r2SCAN run on tetragonal MoSi2 [I4/mmm, #139], vanadium interstitial finished: magnetic moment of V = 0 μB, relaxation volume = 22.7 Å³, shortest V-Si distance = 2.29 Å, shortest V-Mo distance = 2.40 Å